Simulation summary

Crystal & Space group & System & Method & Energy of formation [eV per atom] & expt. \\
\hline
trigonal Mn₂Ga₂S₅ & P3̄m1, no. 164 & - & DFT (r2SCAN) & -0.94 & - \\
tetragonal CsMo₂F₇ & P4/nbm, no. 125 & - & DFT (r2SCAN) & -2.72 & - \\
triclinic KHSO₄·H₂O & P1, no. 1 & - & r²SCAN+rVV10 & -1.48 & - \\
SrAlRuO5 & C2/c & - & DFT (r2SCAN) & -2.37 & - \\
Mn4Ni3As4 & P-43m & - & DFT (r2SCAN) & -0.43 & - \\
monoclinic Rb₃K₇Cd₃O₈ & Cm, no. 8 & - & DFT-PBEsol & -1.10 & - \\
rhombohedral Ti₃Ru₂Os₃Be₂ & R3̄m, no. 166 & - & DFT (r2SCAN) & -0.44 & - \\
Zn4Ni3O8 & I4/mmm & - & r²SCAN+U & -1.36 & - \\
rhombohedral Na₂HfTeO₆ & R3̄, no. 148 & - & r²SCAN+rVV10 & -2.32 & - \\
CaLa2NiO6 & Cmc21 & - & r²SCAN+U & -2.67 & - \\
trigonal LuHfC & P3m1, no. 156 & - & DFT (r2SCAN) & -0.62 & - \\
ZrOCl2 & P63/mmc & - & r²SCAN+rVV10 & -2.69 & ZrOCl2 (phase not stated): formation enthalpy = -1083 kJ/mol, or -2.806 eV/atom \\
RbCaAs & P4/nmm & - & DFT (r2SCAN) & -1.04 & - \\
RbSrTiNbO6 & Pm & - & DFT (r2SCAN) & -3.07 & - \\
hexagonal TiTaFe₃Si & P6₃mc, no. 186 & - & DFT (r2SCAN) & -0.42 & - \\
Sb2PoTe2 & R-3m & - & r²SCAN+D4 & -0.08 & - \\
tetragonal Hf₃PtC & P4/mmm, no. 123 & - & DFT (r2SCAN) & -0.81 & - \\
Lu2Ni9AlH & Amm2 & - & DFT (r2SCAN) & -0.38 & - \\
orthorhombic TlTaSe₃ & Pnma, no. 62 & - & r²SCAN+rVV10 & -0.76 & - \\
orthorhombic NaNiF₃ (sodium nickel fluoride) & Pnma, no. 62 & - & DFT-PBE & -2.15 & - \\
tetragonal Sc₂BeC₂ & I4/mmm, no. 139 & - & DFT-PBE & -0.38 & - \\
Zr3Ta5V16 & P-43m & no spin & DFT (r2SCAN) & -0.02 & - \\
orthorhombic BeHCl & Cmc2₁, no. 36 & - & r²SCAN+rVV10 & -0.90 & - \\
Li2ReO3 & C2/c & - & DFT (r2SCAN) & -1.91 & - \\